Computed values

- cobalt(III) phosphate in #33: r2SCAN+U per-axis rms displacement of Co atoms from equilibrium at 298 K 0.125 Å, per-axis rms displacement of P atoms from equilibrium at 298 K 0.120 Å, per-axis rms displacement of O atoms from equilibrium at 298 K 0.150 Å
- barium vanadium sulfide in #9: r²SCAN per-axis rms displacement of Ba atoms from equilibrium at 298 K 0.125 Å, per-axis rms displacement of V atoms from equilibrium at 298 K 0.093 Å, per-axis rms displacement of S atoms from equilibrium at 298 K 0.115 Å
- iron(II) hydrazinium sulfate in #2: r2SCAN+U+rVV10 per-axis rms displacement of Fe atoms from equilibrium at 298 K 0.098 Å, per-axis rms displacement of S atoms from equilibrium at 298 K 0.093 Å
- BaAu2SiS4 in I222: r2SCAN+rVV10 per-axis rms displacement of Ba atoms from equilibrium at 298 K 0.143 Å, per-axis rms displacement of Au atoms from equilibrium at 298 K 0.133 Å, per-axis rms displacement of Si atoms from equilibrium at 298 K 0.110 Å, per-axis rms displacement of S atoms from equilibrium at 298 K 0.126 Å
- Cd₄Te₃Se in #25: r2SCAN+rVV10 per-axis rms displacement of Cd atoms from equilibrium at 298 K 0.160 Å, per-axis rms displacement of Te atoms from equilibrium at 298 K 0.139 Å, per-axis rms displacement of Se atoms from equilibrium at 298 K 0.135 Å
- CuGaSnSe4 in I-4: r2SCAN+rVV10 per-axis rms displacement of Cu atoms from equilibrium at 298 K 0.131 Å, per-axis rms displacement of Ga atoms from equilibrium at 298 K 0.105 Å, per-axis rms displacement of Sn atoms from equilibrium at 298 K 0.104 Å, per-axis rms displacement of Se atoms from equilibrium at 298 K 0.106 Å
- SrCu₂GeS₄ in #5: r²SCAN per-axis rms displacement of Sr atoms from equilibrium at 298 K 0.117 Å, per-axis rms displacement of Cu atoms from equilibrium at 298 K 0.154 Å, per-axis rms displacement of Ge atoms from equilibrium at 298 K 0.096 Å, per-axis rms displacement of S atoms from equilibrium at 298 K 0.108 Å
- low-cristobalite aluminum phosphate: r²SCAN per-axis rms displacement of Al atoms from equilibrium at 298 K 0.098 Å, per-axis rms displacement of P atoms from equilibrium at 298 K 0.095 Å, per-axis rms displacement of O atoms from equilibrium at 298 K 0.136 Å
- Na₃Y(CO₃)₃ in #40: r²SCAN per-axis rms displacement of Na atoms from equilibrium at 298 K 0.118 Å, per-axis rms displacement of Y atoms from equilibrium at 298 K 0.076 Å, per-axis rms displacement of C atoms from equilibrium at 298 K 0.092 Å, per-axis rms displacement of O atoms from equilibrium at 298 K 0.114 Å
- α-lead orthovanadate: r²SCAN per-axis rms displacement of Pb atoms from equilibrium at 298 K 0.127 Å, per-axis rms displacement of V atoms from equilibrium at 298 K 0.096 Å, per-axis rms displacement of O atoms from equilibrium at 298 K 0.129 Å
- K₂LiBO₃ in #5: r²SCAN per-axis rms displacement of K atoms from equilibrium at 298 K 0.144 Å, per-axis rms displacement of Li atoms from equilibrium at 298 K 0.117 Å, per-axis rms displacement of B atoms from equilibrium at 298 K 0.102 Å, per-axis rms displacement of O atoms from equilibrium at 298 K 0.124 Å
- InGaSiF6 in P3m1: r²SCAN per-axis rms displacement of In atoms from equilibrium at 298 K 0.264 Å, per-axis rms displacement of Ga atoms from equilibrium at 298 K 0.257 Å, per-axis rms displacement of Si atoms from equilibrium at 298 K 0.176 Å, per-axis rms displacement of F atoms from equilibrium at 298 K 0.227 Å
- SrRuOsO₆ in #149: r²SCAN per-axis rms displacement of Sr atoms from equilibrium at 298 K 0.090 Å, per-axis rms displacement of Ru atoms from equilibrium at 298 K 0.070 Å, per-axis rms displacement of Os atoms from equilibrium at 298 K 0.069 Å, per-axis rms displacement of O atoms from equilibrium at 298 K 0.091 Å